Simulation summary

* CuSbSiTe₄ (space group #82): r2SCAN meta-GGA crystallographic density Dx 5.123 g/cm3, average nearest-neighbor distance ⟨dNN⟩ 2.607 Å, cell parameter a 6.583 Å, c 10.83 Å, ⟨dNN⟩ (Sb site, 4-fold coordination) 3.018 Å